Simulation summary

| compound | symmetry | case | theory | remark | result |
|---|---|---|---|---|---|
| In2Rh | Fm-3m, no. 225 | (111)-oriented surface, 10.9 Å slab | r²SCAN+SOC | - | density of states within about 0.2 eV of the Fermi energy 0.543 states/eV per atom |
| Zr2MoB6 | P6/mmm | Hf substituting for Zr, 1 in 12 | MGGAC | - | density of states within about 0.4 eV of the Fermi energy 0.335 states/eV per atom |
| Ga2MoNb2 | P4/mbm, no. 127 | (100)-oriented surface, 10.1 Å slab | GGA-PBEsol | - | density of states within about 0.2 eV of the Fermi energy 0.726 states/eV per atom |
| Cu2RuBa3O9 | P-3m1, no. 164 | - | r²SCAN+rVV10 | - | density of states within about 0.4 eV of the Fermi energy 0.404 states/eV per atom; spin polarisation near the Fermi level 57.62 %; max. atomic spin moment m_s 0.938 Bohr magnetons |
| Pb7S2Se2Te3 | P-1, no. 2 | point defect Se_Te^{0} (site 2 of 2), 28-site supercell, all Δμ = 0 relative to the elemental phases | HSE | doubtful: it includes the strain energy of another functional's geometry | formation energy -0.27 eV |
| Pd4HfMg3 | P4/mmm, no. 123 | - | PET-OMat-S (machine-learned potential) | - | volume 16.9 A^3/atom |
| IrBaP | Cmce, no. 64 | (110)-oriented surface, 9.1 Å slab | HSE | - | calculated band-gap energy 0.00 eV |
| BiSrBaF2 | I4mm, no. 107 | (100)-oriented surface, 8.2 Å slab | HSE | - | vacuum work function 2.75 eV |
| NiFeCaAs2 | I-4m2, no. 119 | - | HSE | not the ground state; doubtful: it includes the strain energy of another functional's geometry | E_f -0.61 eV atom⁻¹ |
| Hf2PtAu | P21/m | (001) surface, 12.6 Å film | r²SCAN | - | avg. NN distance r_NN 2.709 angstrom; film thickness (nucleus to nucleus) 11.50 angstrom; shortest interatomic distance 2.628 angstrom |
| In2Ag3AuNi6 | P3m1, no. 156 | point defect Au_i^{0}, simulation box of 36 atoms | HSE12s | - | density of states within about 0.4 eV of the Fermi energy 0.437 states/eV per atom |
| PtZrSi | P63mc, no. 186 | (10-10)-oriented surface, 14.6 Å slab | r²SCAN | - | surface energy 2.19 J/m^2 |
| Ga5In3Se4S4 | Pm, no. 6 | isolated sheet, 2L | HISS | doubtful | E_vac − E_CBM 3.83 eV |
| AuLaAsH | P3m1, no. 156 | - | GGA-PBEsol | - | stiffness matrix element C44 56.63 GPa; ν (Hill average) 0.269; longitudinal sound velocity v_l (polycrystalline) 4.029 km s⁻¹; S-wave velocity of the polycrystalline material 2.264 km s⁻¹; θ_D from elastic constants 285.9 K |
| Fe4VTi3 | P4/mmm, no. 123 | (110)-oriented surface, 4.1 Å slab | GGA-PBEsol | - | vacuum work function 4.38 eV |
| Al4PAsSb2 | P3m1 | neutral Sb vacancy (site 2 of 2), 32-atom cell | r²SCAN | doubtful | net magnetic moment of the simulation cell (spin only) 0.998 Bohr magnetons; max. atomic spin moment m_s 0.134 Bohr magnetons |